DFT results

- GaAl3P4 [P-43m, #215], scandium on the gallium site (ScGa), chemically ordered alloy: DD-RSH-CAM sole stable charge state 0.00 e
- O vacancy near the amorphous Al2O3/amorphous SiO2 interface, 0.9 Å into the amorphous SiO2 from interface 1, total charge 0, reaction: Si-Si + HF → Si-F + H-Si: r²SCAN (remark: one path at one site in one model; not checked against measurements) formation energy of the initial state from the neutral site and gas-phase HF -0.34 eV, ETS − E(site⁰) − E(HF, gas) 1.47 eV, final-state energy, EFS, with the bare neutral site and HF in the gas phase as the energy zero -0.39 eV
- amorphous Zn2SiO4 network, reaction Si-O + HCl → Si-Cl + H-O of one molecule with one Si-O bond, at one 1.63 Å bond chosen for a low-energy saddle point, where the Si under attack has 4 O neighbours and the leaving O has 1 Si and 2 Zn, its other bonds lying at 98° and 110° to this one: r²SCAN on r²SCAN+rVV10 geometries (remark: the same calculation in r2SCAN+rVV10 missed its lab check on reaction energies; a learned potential made the glass; other bonds change too; the search is unsure in glasses with a metal; the molecule splits at another bond first) ΔrE relative to the infinitely separated molecule and glass, negative if exoergic 1.80 eV
- Si0.5Ge0.5(100), with OH on each dimer's Si and H on its Ge, on alternate sides of the row, adsorbed product of the step O-H* + WF6 → O-WF5* + HF, coverage 0.82 per nm²: r²SCAN on r²SCAN+rVV10 geometries (remark: one random arrangement of the alloy; the product may have lower forms) adsorption-induced vacuum level shift ΔE_vac (relative to the surface without adsorbate) 0.88 eV
- O vacancy near the a-Al2O3/SnO(001) interface, interface 2, 3.8 Å into a-Al2O3, site CN = 3 (Al), εF at VBM of SnO, μ set by the O2 molecule: r²SCAN+rVV10 (remark: one site in one model; not checked against measurements) ΔEf, charge state +1 7.44 eV, ΔEf, charge state 0 6.94 eV
- Ru2Si [Pnma, #62], isolated [010] nanowire with a diameter of 0.93 nm, made, 21 atoms/cell, cell formula Ru14Si7: r²SCAN (remark: magnetic here, unlike the bulk, perhaps spuriously) mean bond-length relaxation (d_relaxed − d_ideal)/d_ideal from the ideal cut -1.5 %, maximum internuclear distance across the wire 8.2 angstrom
- diffusion of the interstitial F along the Σ3 (112)[1-10] symmetric tilt grain boundary in CsCl-type RhAl: r²SCAN (remark: not checked against measurements) migration barrier along [1-10] 1.23 eV, migration barrier along [11-1] 1.54 eV, lowest-direction migration energy relative to bulk 0.56 eV, migration barrier in the easiest direction minus the bulk's, plus the segregation energy -0.93 eV
- aluminum nitride (AlN), beryllium on the aluminum site (BeAl), charge 0, spin 1/2, about C3v symmetry, nucleus: Be with 3 N at 1.72 Å, part of the defect, 2.57 Å from the atom with the most spin: DD-PBE0 on HSE06 geometries isotropic ⁹Be HFCC a_iso 1.26 MHz, ⁹Be dipolar HFC constant A_dip (A∥ = A_iso + 2A_dip) -0.58 MHz, e²qQ/h (⁹Be) 2.00 MHz, net spin within the atom's Voronoi cell 0.007 electrons
- sigma-5 (310)[001] symmetric tilt grain boundary in fcc Ir with In impurity, Ir-site substitution at the site of greatest compression, GB area per solute 0.94 nm²: r²SCAN (remark: this method missed its lab check) energy of the segregated solute minus that of the solute on a substitutional site in bulk Ir -0.11 eV
- reaction Mo((CH3)3CN)2Cl2* → Mo((CH3)3CN)2Cl* + Cl* on Mo(110) precovered with 3.4 C2H5 per nm², cell cross-section 1.75 nm^2: optB88-vdW//rev-vdW-DF2 (remark: the same calculation in rev-vdW-DF2 missed its lab check on clean surfaces' barriers; it may split as it lands; the saddle has no imaginary mode on a rigid slab) Ea from the adsorbed reactant 0.08 eV
- reaction Cu(acac)2* → Cu(acac)* + acac* on Al-terminated θ-CuAl2(001), acac: acetylacetonate: r²SCAN+rVV10//rev-vdW-DF2 (remark: this method puts whole depositions too far uphill; the surface itself rearranges) reaction energy at infinite separation of the adsorbed species -1.41 eV
- transition state for F penetration into the Cu(100) surface, areal density 1.7 F nm⁻², hop between the lowest-energy on-surface site and the lowest-energy site 2.15–4.3 Å beneath the surface: rev-vdW-DF2 (remark: the saddle leads to a state with a displaced host atom) frequency ν of the softer of the two F vibrations perpendicular to the diffusion path, host held fixed 172 1/cm, frozen-host vibration frequency of the fluorine atom for the harder of its two modes transverse to the path 284 1/cm
- Ge(100)-(2×1), with one OH and one H on each dimer, and every OH on the same side of the row, after replacing 2.3 OH per nm² by Cl, 1.28 nm² cell: r²SCAN+rVV10 mean Bader charge per added chlorine atom bonded to 1 Ge -0.55 e, mean Cl-Ge bond length for added chlorine bonded to 1 Ge 2.179 angstrom
- baddeleyite (zirconia), selenium on the oxygen site (SeO), 3-fold Zr-coordinated O site, mean distance 2.09 Å, total magnetic moment 1 μB for q = +1 and 0 μB for q = 0: HISS (remark: it has rearranged away from the named sites; one charge is never the lowest (negative U); the host also self-traps holes; from an extrapolated curve; such barriers missed their lab check, and real ones can be far lower) classical activation energy for hole capture at charge 0, from the CC diagram 0.78 eV
- amorphous In-Zn oxide (In:Zn = 1:3), O atom (neighbours In at 2.11 Å (which has 5 O), In at 2.12 Å (6 O), In at 2.13 Å (3 O); 2.67 Å from the defect) at an O vacancy holding one H (charge -1; as H on metal; the missing O was bonded to 2 In and 2 Zn; nearest metals Zn at 2.1 Å, In at 2.2 Å, In at 2.3 Å, Zn at 2.8 Å and Zn at 3.0 Å): LAK ΔSCF on r²SCAN geometries (remark: not checked against measurements; a learned potential made the glass; it may ionize in a larger cell; metals trap two of the electrons, and in HSE06 such forms are almost never as stable as charge +1; without the cell's charged background, about 0.2 eV higher per unit of positive charge) ΔBE(O 1s) relative to the O mean in the defect-free film -0.27 eV
- O-vacancy defect with SH added, near the a-SiO2/a-InGaZnO4 heterointerface, 1.3 angstroms inside the InGaZnO4 (amorphous) from interface 1: HSE06 (remark: one site in one model; the passivant doesn't stay bonded at the defect) net magnetic moment (spin only) in charge state +1 0.00 Bohr magnetons
- a-InGaZnO (In:Ga:Zn = 1:2:1), nearest metal to an H on metal at an O vacancy holding one H (charge +1): r²SCAN ΔSCF (remark: not checked against measurements; a learned potential made the glass; some sites include a lasting rearrangement of the glass) 1σ spread of the Ga 2p core-level binding-energy shift over 18 sites where that atom is Ga 0.19 eV, 1σ spread of the Zn 2p core-level binding-energy shift over 4 sites where that atom is Zn 0.35 eV
- Ge–Ge bond-breaking reaction of NH4⁺/HF2⁻ with Ge(GeH3)3-GeH3, a cluster model for germanium, in water, 3 extra explicit H2O, [preassociated etchant] = 1 M, direct route, no adduct: ωB97M-V/SMD//B3LYP-D4 (remark: this method missed its lab check) electronic energy ΔE of the prereaction complex referenced to the free reactants -29.2 kJ mol⁻¹, electronic energy of the transition state relative to the separated reactants (Ge-F forms, Ge-Ge breaks and H transfer) 112.5 kJ/mol, electronic energy of the post-reactive complex measured from the reactants at infinite separation 8.3 kJ mol⁻¹
- clean Si0.25Ge0.75(001) (2 × 1), band of the rock of PH2 bonded to Si (one mode per cell) at the reacting site after the step PH3(g) → PH2* + H* (at the two atoms of one dimer (bare Si and bare Si)), supercell cross-section 2.5 nm²: rev-vdW-DF2 (remark: not checked against measurements; the product may have lower forms) absolute IR intensity A per cell (E-field perpendicular to the surface) 1.6 km/mol
- hafnon (hafnium silicate), cobalt on the hafnium site (CoHf), charge -2, spin 3/2, about Cs symmetry, nucleus: O with 1 Si at 1.60 Å and 1 Hf at 2.03 Å, 2.33 Å from the atom with the most spin, mean of 2 alike: DD-PBE0 on HSE06 geometries a_iso(¹⁷O) -5.84 MHz, anisotropic ¹⁷O hyperfine coupling constant b (A∥ = a + 2b) -1.80 MHz, ¹⁷O nuclear quadrupole coupling e²Qq/h -3.39 MHz, net spin within the atom's Voronoi cell 0.021 electrons
- RuCl4 on Ru(0001) with 5.9 preadsorbed CH3 per nm², cell cross-section 1.02 nm^2: r²SCAN+rVV10//rev-vdW-DF2 (remark: the same calculation in rev-vdW-DF2 missed its lab check on clean surfaces; it may split as it lands; may be bound too weakly, as this method favours another spin) change in adsorption energy relative to the clean surface (positive = weaker binding) 2.11 eV
- gaseous CrO2(OH)(OtBu)⁺, doublet, cation of: (tert-butoxo)(hydroxo)dioxochromium: ωB97X-D3(BJ) (remark: the ion is at best metastable) Hirshfeld ρs(OH ligand) 0.00, net spin population on the t-butoxy moiety from Hirshfeld partitioning 0.97
- clean Ta(110) surface, O atom (bonded to H and C, and to 2 Ta of the surface) of intact adsorbed EtOH, adsorbed at a surface density of 0.81 × 10¹⁴ per cm²: r²SCAN on r²SCAN+rVV10 geometries (remark: at best metastable, as a reacted form is lower) atoms-in-molecules (AIM) charge on O in the ground state -1.32 e, Q_Bader of O (final state, incl. core-hole charge) -0.96 e, number of electrons gained by the adsorbate on core-hole formation from Bader analysis, which overestimates the charge transfer 0.59
- In-Zn-O in the amorphous phase (In:Zn at. ratio 2:1), In atom (with a share of the trapped electrons; neighbours O at 2.08, 2.22, 2.36 and 2.56 Å; nearest metal Zn at 3.11 Å; 2.16 Å from the defect) at interstitial H (charge -1; as a hydroxyl; nearest metals In at 2.2 Å, In at 2.5 Å, Zn at 2.5 Å, In at 2.9 Å and Zn at 3.2 Å): LAK on r²SCAN geometries (remark: such values missed their lab check, which had only other elements; a learned potential made the glass; it may ionize in a larger cell; metals trap two of the electrons, and in HSE06 such forms are almost never as stable as charge +1) C_Q (e²qQ/h) of ¹¹⁵In -340 MHz, quadrupole asymmetry parameter η 0.42
- α-cristobalite SiO2(101) slab with 4.9 single Si–OH groups per square nanometer of surface, reaction O-H* + SiMe3(NHSiMe3) + H2O → O-SiMe3* + SiMe3(NH2) + H2O (first ligand exchange), slab area 1.63 nm² per cell: r²SCAN+rVV10 calculated thin-slab band gap with surface states for the starting surface 6.71 eV, calculated band gap of the thin slab after the reaction step (surface states included, any gas-phase product removed) 5.93 eV
- aqueous cleavage of the Ge-Ge bond of Ge(OGeH3)3-GeH3 (a cluster model of germanium under its native oxide) by F⁻, 3 additional explicit water molecules, 1 M etchant, associative mechanism: ωB97M-V/SMD//B3LYP-D4 (remark: this method missed its lab check; rough, as its top isn't a saddle; ωB97M-V's barriers for Ge and SiGe are far above those from measured etch rates) gas-phase electronic contribution to the activation free energy at 25 °C -7.8 kJ mol⁻¹, implicit solvation contribution to the free energy barrier at 25 °C 65.6 kJ mol⁻¹, zero-point energy contribution to the Gibbs free energy of activation at 25 °C 8.6 kJ mol⁻¹, thermal enthalpy contribution to the Gibbs free energy of activation at 25 °C -3.4 kJ mol⁻¹, entropic barrier −TΔS‡ at 25 °C 67.4 kJ mol⁻¹
- bixbyite In2O3 [Ia-3], Ga on In's site next to N on O's site, charge +3, spin 1, on the In site with 6 O at a mean 2.19 Å, about C1 symmetry, nucleus: In with 5 O at 2.09 to 2.17 Å, 2.87 Å from the atom with the most spin: r²SCAN on HSE06 geometries (remark: the ground state is unsure) ¹¹⁵In nuclear quadrupole coupling constant 223 MHz, net spin within the atom's Voronoi cell 0.009 electrons
- Ni_i in amorphous MgSiO3, charge state +3, EF at midgap, averaged over the lowest-energy site of each cell: PBEsol on r²SCAN geometries (remark: not checked against measurements; a learned potential made the glass; charge or spin leaves the guest in some cells; an electronic state is unsure; the glass settled further in some cells; this method may prefer other sites) E_sol (ref. bulk Ni) 5.31 eV, formation energy with μ_Ni set to the energy of an isolated Ni atom -0.15 eV
- C on Si's site with added F near the interface of SiO2 on the polar faces of 4H-SiC, 3.2 Å into the 4H-SiC from interface 1, the Si face, (0001), of 4H-SiC against SiO2: TASK (remark: one site in one model; shallow levels aren't counted; includes a wider rearrangement of the stack; its depth differs with its charge) equilibrium charge state for EF = E_VBM of 4H-SiC 3 e, equilibrium charge state at EF = EC in 4H-SiC -1 e
- GaAs(110), with one OH on each top Ga and one H on each top As, Zn atom (in C2H5Zn; bonded to C, and to 2 O of the surface) of the adsorbed product of the step O-H* + ZnEt2 → O-ZnEt* + C2H6, coverage 0.74 per nm²: PBEsol ΔSCF on r²SCAN+rVV10 geometries (remark: not checked against measurements; the surface is metastable, as it has a lower form; the product may have lower forms) Zn 2p3/2 core-level binding-energy shift relative to Zn with 2 C neighbours in gaseous DEZ -2.27 eV
- NO/aminated m-HfO2(001) (3.8 μ-NH2 and 3.8 μ-OH per nm²), associative (non-dissociative) adsorption at 0.95 nm⁻²: r²SCAN+rVV10 (remark: the surface is metastable, as it has a lower form) shortest bond length between an N atom of the adsorbate and an Hf atom of the surface 2.52 angstrom, smallest H-acceptor separation among surface-donated N-H···N hydrogen bonds 2.27 angstrom, largest-magnitude change in N-O bond length on adsorption (signed) 0.000 angstrom
- hydroxylated α-Al2O3(0001) slab carrying 15.3 bridging OH groups per square nanometer of surface, N atom (bonded to C and Ta; accepting an H bond from O) of intact adsorbed Ta(NtBu)(NMe2)3, adsorbed at a surface density of 0.73 × 10¹⁴ per cm²: HSE06 ΔSCF on r²SCAN+rVV10 geometries (remark: its lab check passed, but had no case like this) binding energy Eb of the nitrogen 1s level with respect to the vacuum level of the surface without adsorbates (calibrated to one measured line) 400.82 eV